First-principles data

## Al4HfIr5 (P4/mmm), (110) surface plane, film thickness 8.4 Å
BEEF-vdW results
remark: doubtful: it includes the strain energy of another functional's geometry
surface energy per unit area: 2.2 J m⁻²

## NbSn (Cmcm), (001) surface plane, film thickness 11.1 Å
PET-OMat-S (machine-learned potential) results
surface energy per unit area: 1.7 J m⁻²

## AlGa2Y6 (P-62m), (10-10) surface plane, film thickness 6.7 Å
LDA results
remark: doubtful: it includes the strain energy of another functional's geometry
surface energy per unit area: 1.2 J m⁻²

## Co3Mn4Rh (I4/mmm), (100) surface plane, film thickness 6.1 Å
AM05 results
remark: doubtful: it includes the strain energy of another functional's geometry
surface energy per unit area: 3.0 J m⁻²

## scheelite-type BiF4Li, (101) surface plane, film thickness 4.8 Å
PBEsol results
surface energy per unit area: 0.5 J m⁻²

## MgRh4Zr3 (R-3m), (11-20) surface plane, film thickness 4.6 Å
HSE06 results
remark: doubtful: it includes the strain energy of another functional's geometry
surface energy per unit area: 1.6 J m⁻²

## Mn2ZnZr3 (P4/mmm), (110) surface plane, film thickness 9.0 Å
r2SCAN results
remark: doubtful: it includes the strain energy of another functional's geometry
surface energy per unit area: 1.5 J m⁻²

## Al2Ga3InN6 (P31m), (10-10) surface plane, film thickness 14.5 Å
PET-MAD-S 1.6 (machine-learned potential) results
surface energy per unit area: 2.1 J m⁻²

## BaCuPdSb2 (P4/nmm), (100) surface plane, film thickness 9.3 Å
TM results
remark: doubtful: it includes the strain energy of another functional's geometry
surface energy per unit area: 0.9 J m⁻²

## Al2B2Mn3 (Cmmm), (100) surface plane, film thickness 4.3 Å
PBEsol results
surface energy per unit area: 3.1 J m⁻²

## RuV3 (Cmcm), (001) surface plane, film thickness 4.2 Å
HSE06 results
remark: doubtful: it includes the strain energy of another functional's geometry
surface energy per unit area: 3.1 J m⁻²

## AlB3N4 (R3m), (11-20) surface plane, film thickness 6.7 Å
BEEF-vdW results
remark: doubtful: it includes the strain energy of another functional's geometry
surface energy per unit area: 1.4 J m⁻²

## Ag3Cu7 (Pmmm), (110) surface, 4.0 Å film
PET-OMAD-S (machine-learned potential) results
remark: doubtful: the cells may differ in a second way, such as a distortion that only some of them made, so their differences needn't come from the stated change
surface energy per unit area: 1.5 J m⁻²

## Ir4MgSc5 (P4/mmm), (110) surface plane, film thickness 6.6 Å
HISS results
remark: doubtful: it includes the strain energy of another functional's geometry
surface energy per unit area: 1.9 J m⁻²

## LuNiAl2 (Cmcm), (110) surface, 11.1 Å film
r²SCAN+rVV10 results
surface energy per unit area: 2.1 J m⁻²

## MnPt6Zn5 (Cmmm), (010) surface plane, film thickness 18.1 Å
HSE06 results
remark: not the ground state; doubtful: it includes the strain energy of another functional's geometry
surface energy per unit area: 1.7 J m⁻²

## FeV11 (Immm), (001) surface plane, film thickness 6.2 Å
r²SCAN+rVV10 results
surface energy per unit area: 3.2 J m⁻²

## CGeSi2 (C2), (100) surface plane, film thickness 12.0 Å
PBEsol results
surface energy per unit area: 1.1 J m⁻²

## AuPd6Sb2 (C2/m), (010) surface plane, film thickness 8.3 Å
PBEsol results
surface energy per unit area: 1.3 J m⁻²

## Ba2SnTe3 (P-3m1), (11-20) surface plane, film thickness 4.8 Å
r2SCAN results
surface energy per unit area: 0.3 J m⁻²

## O6PtSrW (P312), (11-20) surface plane, film thickness 5.2 Å
HSE06 results
remark: doubtful: a missing or small moment may come from starting with too little spin, or none
surface energy per unit area: 0.9 J m⁻²

## Ti2CoGa (P4/mmm), (110) surface, 7.8 Å film
r²SCAN+rVV10 results
surface energy per unit area: 2.0 J m⁻²

## CaIr2Zn4 (I4/mmm), (101) surface plane, film thickness 4.1 Å
HSEsol results
remark: doubtful: it includes the strain energy of another functional's geometry
surface energy per unit area: 1.5 J m⁻²

## CaLaS2 (P4/mmm), (110) surface, 14.3 Å film
HSE06 results
remark: doubtful: it includes the strain energy of another functional's geometry
surface energy per unit area: 0.5 J m⁻²

## CdHg2SeTe2 (Cmc21), (100) surface plane, film thickness 6.7 Å
HISS+SOC results
remark: doubtful: it includes the strain energy of another functional's geometry
surface energy per unit area: 0.2 J m⁻²

## Ge2LaNiPd (P4/nmm), (100) surface plane, film thickness 8.4 Å
r2SCAN results
surface energy per unit area: 1.2 J m⁻²

## RhTi7 (Immm), (100) surface plane, film thickness 7.7 Å
HSE06 results
remark: doubtful: it includes the strain energy of another functional's geometry
surface energy per unit area: 2.1 J m⁻²

## CoMo2NiSi2 (R3m), (11-20) surface plane, film thickness 7.7 Å
LDA results
remark: doubtful: it includes the strain energy of another functional's geometry
surface energy per unit area: 2.3 J m⁻²

## ScAlGe (P4/nmm), (100) surface, 7.7 Å film
PET-MAD-S 1.6 (machine-learned potential) results
surface energy per unit area: 1.3 J m⁻²

## Sc4SnC2Se (P-6m2), (11-20) surface, 6.8 Å film
PET-MAD-S 1.6 (machine-learned potential) results
surface energy per unit area: 1.5 J m⁻²

## SnPtO4 (Cmmm), (100) surface, 16.3 Å film
BEEF-vdW results
surface energy per unit area: 1.4 J m⁻²

## NiSiZr (I4/mmm), (001) surface plane, film thickness 12.9 Å
PBEsol results
surface energy per unit area: 2.0 J m⁻²